B on Ta's site in amorphous TaB2 (mean over sites) was studied in RPBE on r2SCAN geometries (remark: not checked against measurements; a learned potential made the glass; some hops differ from the host atom's; sites were chosen for an easy hop of the host's atom), where its binding energy to a neighbouring Ta vacancy (positive if they attract) equals -0.03 eV. Within DFT-HSE06, an interstitial Pt atom in B₄C (No. 8) (remark: a lower state may be missing; spin-orbit coupling matters here, and is left out; less sure for a partly filled d or f shell; the host's gap may be too narrow; this method missed its lab check) is found to have a transition level above valence band (+2/+1) of 0.41 eV, a transition level below conduction band (+2/+1) of 3.39 eV, a transition level above valence band (+1/0) of 0.88 eV, a transition level below conduction band (+1/0) of 2.93 eV, a transition level above valence band (0/-2) of 3.09 eV and a transition level below conduction band (0/-2) of 0.72 eV. Within LC-ωPBE-D3(BJ)/SMD//B3LYP-D4, the aqueous cleavage of the Si-Ge bond of Si(GeH3)(SiH3)(OH)-GeH3 (a cluster model of SiGe) by F⁻ (3 further explicit waters, etchant at 1 mol/L, associative path) (remark: this method missed its lab check) is found to have a Gibbs energy of the reactant complex relative to the separated reactants (25 °C) of 23.6 kJ/mol, a Gibbs energy of the first intermediate relative to the separated reactants (adduct, 25 °C) of 44.3 kJ/mol, a Gibbs energy of the second intermediate relative to the separated reactants (with the bond broken and a new group on the center, 25 °C) of 60.7 kJ/mol, a Gibbs energy of the third transition state relative to the separated reactants (H transfer, 25 °C) of 61.9 kJ/mol and a Gibbs energy of the product complex relative to the separated reactants (25 °C) of -26.1 kJ/mol. Within ωB97M-V//ωB97X-D3(BJ), gaseous TePh2 (name: diphenyltellurium) is found to have a change in the cation's energy on relaxing from the neutral's geometry of -0.12 eV. Within B2GP-PLYP-D3(BJ)//ωB97X-D3(BJ), gaseous SiF3(iPr-amd) (name: (N,N'-diisopropylacetamidinato)trifluorosilane) (remark: not checked against measurements; the ion is at best metastable; a dipole-bound anion wouldn't show in this basis) is found to have an adiabatic electron affinity of -0.11 eV. Within HSE06 ΔSCF on r2SCAN+rVV10 geometries, a Zr atom (in C6H18N3Zr; bonded to 3 N, and to O of the surface) of the adsorbed product of the step O-H* + Zr(NMe2)4 → O-Zr(NMe2)3* + HNMe2 on Ge(100)-(2×1), with one OH and one H on each dimer, and every OH on the same side of the row (coverage 0.78 per nm²) (remark: not checked against measurements; the product may have lower forms; less sure for a transition metal in a compound) is found to have a core-level Zr 3d5/2 binding-energy shift (relative to Zr bonded to 4 N in gaseous Zr(NMe2)4) of -0.14 eV. Within RPBE-D3//r2SCAN+rVV10, EtSH adsorbed on graphite(0001) (coverage 0.77 × 10¹⁴ cm⁻², molecular state) (remark: not checked against measurements) is found to have an adsorption energy (negative if bound) of -0.37 eV. Interstitial As in zinc-blende GaAs (F-43m) (net spin 0 μB at charge +1 and 1 μB at charge 0, in a metastable form at charge +1) was studied in DD-r2SCAN + one-dimensional multiphonon theory with HSE06 coupling (remark: such values missed their lab check badly, and real capture can be far faster), where its direct multiphonon capture cross-section at 300 K (hole capture at charge 0) equals 3.7e-17 cm². S substituting for O in alpha-Al₂O₃ (charge +1, spin 1/2, about C2 symmetry, nucleus: O with 4 Al at 1.87 to 2.00 Å, 2.67 Å from the atom with the most spin, mean of 2 alike) was studied in DFT-HSE06 (remark: this charge is never the stable one), where its net p spin on the atom (in its PAW sphere) equals 0.034 electrons. Zr in place of one Ru atom 4.4 Å below the Ru(10-11) surface was studied in BEEF-vdW on rescaled rev-vdW-DF2 geometries (remark: the same calculation in rev-vdW-DF2 missed its lab check on pure metals), where its substitution energy (Zr taken from solid Zr, Ru returned to solid Ru) equals -0.50 eV. An N atom (in C10H24N3W; bonded to C and W, and to Al of the surface) of reacted W(NtBu)2(NMe2)2 (split into C10H24N3W (on Al and N) and C2H6N (on Al)) on clean AlN(101̄0) surface (coverage = 0.59/nm2) was studied in HSE06 ΔSCF on r2SCAN+rVV10 geometries (remark: its lab check passed, but had no case like this; other products may be lower), where its core-level N 1s binding energy (from the vacuum level of the adsorbate-free surface, calibrated to one measured line) equals 402.61 eV and its core-level N 1s binding-energy shift (relative to the substrate's own line) equals 1.49 eV. W substituting for Hf in HfO₂ (No. 29) (spin-polarized, total moment 1 μB at charge state +1 and 2 μB at charge state 0) was studied in DFT-HSE06 (remark: such barriers missed their lab check, and real ones can be far lower), where its classical capture barrier from the configuration-coordinate curves (electron capture at charge +1) equals 0.80 eV, its Marcus capture barrier (electron capture at charge +1) equals 0.76 eV and its Marcus capture barrier (hole capture at charge 0) equals 1.62 eV. The complex formed by a vacancy on the B sublattice and Si substituting for B in cubic BN (charge 0, spin 1, about Cs symmetry, nucleus: B with 4 N at 1.51 to 1.58 Å, 4.1 Å from the atom with the most spin, mean of 2 alike) was studied in DFT-HSE06, where its net spin on the atom (in its Voronoi cell) equals -0.002 electrons, its net s spin on the atom (in its PAW sphere) equals -0.003 electrons and its net p spin on the atom (in its PAW sphere) equals -0.007 electrons. the protolysis reaction ReF₆(g) + HN(CH₃)₂(g) → Re(N(CH₃)₂)F₅(g) + HF(g) was studied in r2SCAN-D4//ωB97X-D3(BJ) (remark: the same calculation in ωB97M-V missed its lab check on activation energies; strong spin-orbit coupling is left out), where its activation enthalpy at 298 K (from separated reactants, doublet path) equals 20.7 kJ/mol. Within DFT-HSE06, interstitial vanadium diffusion in monoclinic ZrO₂ (path: the lowest for long-range travel along one line, charge +2) (remark: not checked against measurements) is found to have a migration barrier of 2.33 eV. Within DFT-r2SCAN, an In atom (bonded to 5 O and 1 H; to 5 O without the defect; 2.02 Å from the defect) at an O vacancy holding one H (charge -1; as H on metal; the missing O was bonded to 3 In; nearest metals In at 1.7 Å, In at 2.0 Å, In at 2.3 Å, In at 2.9 Å and Zn at 3.4 Å) in amorphous In-Zn mixed oxide with a molar In-to-Zn ratio of 5:1 (remark: such values missed their lab check, which had only other elements; a learned potential made the glass; the structure isn't a minimum in HSE06; it may ionize in a larger cell; metals trap two of the electrons, and in HSE06 such forms are almost never as stable as charge +1) is found to have a quadrupole coupling C_Q of ¹¹⁵In of -136 MHz and a field-gradient asymmetry η of 0.47. Within RPBE, Pd migration by the vacancy mechanism in hcp Co (P63/mmc) (path: the lowest for long-range travel, on Co's site, paired with a vacancy of Co) is found to have a migration barrier of 0.89 eV. An ordered monolayer of the thiol C6HF5S (R-SH → RS* + ½ H2, R = pentafluorophenyl) on clean copper (100) surface (molecular coverage 3.94 nm⁻², 2 per periodic cell) was studied in rev-vdW-DF2 (remark: this kind of calculation missed its lab check; without the metal adatoms that real thiolates bind; such changes were mostly too negative), where its change in work function on coating equals 0.38 eV. Within TASK, an O vacancy with added H near the interface of orthorhombic Hf0.5Zr0.5O2(100) on amorphous SiO2 (5.9 Å into the orthorhombic Hf0.5Zr0.5O2 from interface 1) (remark: one site in one model; a metastable level in HSE06; the passivant doesn't stay bonded at the defect; its depth differs with its charge; the same calculation in HSE06 missed its lab check) is found to have a transition level above valence band of orthorhombic Hf0.5Zr0.5O2 (+2/+1) of 0.42 eV. Within TASK on r2SCAN+rVV10 geometries, an MFM capacitor of tetragonal (P4mm) PbZr₀.₅Ti₀.₅O₃ (001) with its Rh-terminated RhAl(001) top and bottom electrodes shorted (17 cation planes thick, ending in (Zr,Ti)O2, ordered alloy, CsCl-type RhAl strained to fit the film, abrupt single-domain model) (remark: not checked against measurements; the electrode is strained by up to 5.2%; carriers spilled into the film in r2SCAN+rVV10, so barriers and fields reflect a pinned band edge, not the interface) is found to have an out-of-plane electric field in the film (negative if it opposes the polarization) of -4.9 MV/cm. Within DFT-r2SCAN, As substituting for Si at the coincidence interface of Si-terminated NiSi2(111) with Ta-terminated WC-type TaN(0001) (one solute atom per 0.88 nm², matched at 7:12 surface cells, rotated by 10.9°, TaN strained by -1% and -1%) (remark: not checked against measurements; an idealized interface, with no sites tried inside the TaN; the host has moments that may be an artifact; the conductor would break within itself first) is found to have a free-surface segregation energy from a substitutional site in bulk NiSi2 (negative if bound) (solute on the NiSi2 fracture surface) of -1.22 eV. Within DD-r2SCAN, Pt substituting for Si in β-SiC (spin-polarized, total moment 1 μB at charge state +1 and 2 μB at charge state 0) (remark: the spin is unsure; such values missed their lab check) is found to have an emission width at 0 K (hole capture at charge 0) of 0.34 eV. Within LAK on r2SCAN geometries, a Zn atom (bonded to 4 O and 1 H; to 5 O without the defect; 1.87 Å from the defect) at an O vacancy with one H 3.6 Å away (charge -1; as H on metal; the missing O was bonded to 3 In and 1 Zn; the metals nearest to the vacant site are In at 1.7 Å, In at 2.0 Å, In at 2.3 Å, In at 3.5 Å and In at 3.9 Å) in amorphous InGaZnO_x (In/Ga/Zn molar ratio 10/1/1) (remark: such values missed their lab check; a learned potential made the glass; it may ionize in a larger cell; metals trap two of the electrons, and in HSE06 such forms are almost never as stable as charge +1) is found to have a quadrupole coupling C_Q of ⁶⁷Zn of 12.5 MHz. Within PBEsol on r2SCAN geometries, an extra Ir atom in amorphous La2Hf2O7 (charge 0, mean over cells) (remark: not checked against measurements; a learned potential made the glass) is found to have a barrier to migrate 10 Å from its lowest site of 1.73 eV. Within DFT-PBEsol, an ordered alloy with Ge on 1 of 16 W sites in W (Im-3m) (neutral W15Ge cell of symmetry Pm-3m, in tension along [100], other stresses relaxed) is found to have a true tensile stress (at 1% tensile strain) of 3.49 GPa, a true tensile stress (at 2.5% tensile strain) of 8.27 GPa, a true tensile stress (at 5% tensile strain) of 15.0 GPa, a true tensile stress (at 7.5% tensile strain) of 19.9 GPa, a true tensile stress (at 10% tensile strain) of 22.5 GPa and a true tensile stress (at 12.5% tensile strain) of 23.7 GPa. Within r2SCAN+rVV10, the band of the antisymmetric Mo-Cl stretch of Cl bonded to Mo (one mode per cell) at the reacting site after the step O-H* + MoCl5 → O-MoCl4* + HCl on α-cristobalite SiO2(101) with 4.9 single silanols per nm² (1.6 nm² cell) (remark: such values missed their lab check in r2SCAN+rVV10; the product may have lower forms; less sure, as it couples to atoms that were held) is found to have a harmonic wavenumber of 432 cm-1 and a harmonic wavenumber with D in place of H of 435 cm-1. Within HISS, the complex formed by an interstitial N atom and Sn on a lattice site in c-Si (spin-polarized, total moment 0 μB at charge state +1 and 1 μB at charge state 0) (remark: such values missed their lab check) is found to have a vertical emission energy if radiative (electron capture at charge +1) of 0.51 eV, a vertical photoionization energy (electron release from charge 0) of 0.76 eV, a vertical emission energy if radiative (hole capture at charge 0) of 0.66 eV and a vertical photoionization energy (hole release from charge +1) of 0.92 eV. the surface reaction MoO₂Br₂(ads) + SiI₃(ads) → MoO₂Br(ads) + SiBrI₃(ads) on Si-terminated Mo₅Si₃(110) was studied in RPBE//rev-vdW-DF2 (remark: this method puts whole depositions too far uphill), where its reaction energy (each species adsorbed separately) equals -0.60 eV. Within DFT-HSE06, an O vacancy with added S near the interface of amorphous SiO2 on amorphous InGaZnO4 (0.3 Å into the amorphous SiO2 from interface 1) (remark: one site in one model; a nearby site is lower; a lower state of another sort isn't counted; the passivant doesn't stay bonded at the defect; includes a wider rearrangement of the stack; an unsure charge correction; its depth differs with its charge; not checked against measurements) is found to have a binding energy (positive if bound) relative to a free S atom (Fermi level at the VBM of amorphous InGaZnO4) of 4.74 eV. Within ωB97M-V//ωB97X-D3(BJ), the reactant complex of the gas-phase oxidative addition Ru(CH3)Cp(CO) + HBr → RuH(CH3)CpBr(CO) (singlet) (remark: not checked against measurements) is found to have an enthalpy at 298 K relative to the separated reactants of -56.4 kJ/mol. aqueous [Ni(CH2N5)2(OH)(H2O)3]⁻ (octahedral, triplet, ligand bound by 2 ring N; ligand, in any protonation state: 5-aminotetrazolate) was studied in B3LYP-D4/C-PCM with no outer waters (remark: a species may have a lower form), where its highest harmonic wavenumber equals 3814 cm-1. Within one-shot HSE06 on r2SCAN+rVV10 orbitals and geometries, a free-standing (001) slab of monoclinic (P21/c) Hf₀.₅Zr₀.₅O₂ with 6 cation layers (alternate Hf and Zr planes, 2×1 cell, no passivation, 1 Zn for Hf and 1 V_O per 53 Å² of cell area, dopants just beneath the outermost cation layer of the face with the lower vacuum level before doping) (remark: not checked against measurements; the k-mesh can miss a band edge) is found to have an ionisation energy (face with the higher vacuum level before doping) of 8.88 eV, an ionisation energy (face with the lower vacuum level before doping) of 8.91 eV, an electron affinity (face with the higher vacuum level before doping) of 3.24 eV, an electron affinity (face with the lower vacuum level before doping) of 3.27 eV and a calculated band gap (counting any surface states) of 5.64 eV.